DFT results

HSE06+D3 run on Li₅NO in R3m, no. 160 finished: atomic volume = 8.9 Å^3/atom
r2SCAN meta-GGA run on BaGe₂Pt in Cmcm, no. 63 finished: D_calc = 8.47 g/cm^3, ΔE vs. competing phases = 39 meV/atom, E_coh per atom = 4.64 eV atom⁻¹, N(EF) = 0.52 per eV per atom
r2SCAN+rVV10, from the optical spectrum run on CaIn₂Zn in I4/mcm, no. 140 finished: Drude plasma energy ħω_p = 5.92 eV
r2SCAN+rVV10 run on Na2HgO2 in I4/mmm finished: m*_DOS,e = 2.84 m₀, electron effective mass in the lightest direction = 0.46 m₀, electron effective mass in the heaviest direction = 13.56 m₀, energy separation to the next conduction band at the CBM = 2.53 eV, hole density-of-states effective mass = 8.01 m₀, lowest hole effective mass in any crystal direction = 2.72 m₀
r2SCAN, of the electrons alone, at long wavelengths run on BNaO₆Si₂ in P1, no. 1 finished: index of refraction = 1.521, optical anisotropy Δn = 0.009
phonons alone in PBEsol, at 300 K run on C₃SeZr₄ in R3̄m, no. 166 finished: electron mean free path at 300 K = 11.8 nm
r2SCAN+U run on F₄KLi₃ in P4mm, no. 99, spin polarisation off finished: formation energy from the elements = -3.00 eV atom⁻¹
r2SCAN meta-GGA run on OsSn₂ in I4/mcm, no. 140 finished: largest atomic magnetic moment = 0.62 μ_B, magnetisation μ0M = 0.00 T, absolute spin polarisation at the Fermi level = 0.0 %, energy of the lowest non-ferromagnetic order relative to the ferromagnetic state = -9.6 meV per magnetic atom
HSE06 hybrid DFT run on K2Ga2As2O7 in Imm2 finished: computed direct gap Eg^dir = 4.91 eV
HSE06 hybrid DFT run on Ba₂BrCl₃ in Pn3̄m, no. 224 finished: computed electronic band gap = 6.50 eV
rev-vdW-DF2 run on (NF3)(CF4) in R3m finished: atomic volume = 15.7 Å^3/atom
PET-OMat, Reuss's bound at 300 K (on a structure that the potential relaxed and DFT didn't) run on DyMgPb in I4/mmm, no. 139 finished: KR (300 K, MLIP) = 53 GPa
DFT (PBE) run on Zr3BeC3 in R3m finished: D_calc = 6.31 g/cm^3, ΔE vs. competing phases = 14 meV/atom, E_coh per atom = 7.30 eV atom⁻¹, N(EF) = 0.14 per eV per atom
DFT (PBEsol) run on BaIn₂Mg₂ in I4/mmm, no. 139, wavelength: 300, thickness: 10 finished: minimum plasma frequency over polarization directions = 4.18 eV, intermediate principal plasma energy normalized to the largest = 0.81, reflectance (300 nm) = 62 %, plasmonic FOM (−Re ε/Im ε) at 300 nm = 1.06, CIE L* = 79, CIE a* = 2
r2SCAN+rVV10 run on CaBr2 in P-3m1 finished: formation energy from the elements = -2.30 eV atom⁻¹; vs observed: CaBr2 (Pnnm): formation enthalpy = -682.8 kJ/mol
r2SCAN meta-GGA run on Li₂P₂V in P3̄m1, no. 164 finished: formation energy from the elements = -0.62 eV atom⁻¹
r2SCAN+rVV10 run on Cl₂I₂MgTl₂ in I4/mmm, no. 139 finished: pressure coefficient of the mean refractive index = 39.14 10⁻³ per GPa, maximum stress-optic coefficient = 41.95 per TPa, highest AO figure of merit for longitudinal acoustic waves = 119.7 10⁻¹⁵ s³/kg, Brillouin figure (n⁷p²/ρv)_max = 1407.8 10⁻⁹ m² s/kg
DFT (PBE) run on ThZrSn in I4/mmm finished: D_calc = 8.88 g/cm^3, ΔE vs. competing phases = 16 meV/atom, E_coh per atom = 5.68 eV atom⁻¹, N(EF) = 1.23 per eV per atom
r2SCAN, harmonic run on Cu₃Sb₄Y₃ in I4̄3d, no. 220 finished: average force constant of the Sb atoms from the r2SCAN meta-GGA = 121 N/m
r2SCAN+D4 run on 1T-Te₂Zr in P3̄m1, no. 164 finished: D_calc = 6.08 g/cm^3, ΔE vs. competing phases = -78 meV/atom, N(EF) = 0.17 per eV per atom; vs observed: density = 6.38 g/cm³
an independent-particle absorption spectrum (r2SCAN+D4, shifted to HSE06's gap) run on AsIS in P2₁/c, no. 14 finished: independent-particle electronic dielectric constant = 6.93, long-wavelength birefringence in the independent-particle approximation = 0.472, independent-particle refractive index in the long-wavelength limit = 2.63, Abbe number Vd = 7.0, computed energy of the absorption threshold above the fundamental gap = 0.15 eV
r2SCAN+rVV10 run on HgSe₃Si in C222₁, no. 20 finished: D_calc = 5.76 g/cm^3, ΔE vs. competing phases = 21 meV/atom, E_coh per atom = 3.12 eV atom⁻¹
G0W0 from r2SCAN run on AsBrSn in P3m1, no. 156, start: r²SCAN finished: smallest vertical quasi-particle gap at the G₀W₀ level with an r²SCAN reference = 2.17 eV, smallest vertical gap minus band gap by single-shot GW on r2SCAN orbitals = 0.00 eV
r2SCAN meta-GGA run on Al2CO in Pna21 finished: maximum eigenvalue of the hole effective-mass tensor = 2.08 m₀, vertical energy spacing from the valence band edge to the next band below = 0.00 eV, smallest splitting between the lowest and next conduction bands near the conduction band minimum = 1.32 eV, minimum splitting between the top two valence bands near the VBM = 0.00 eV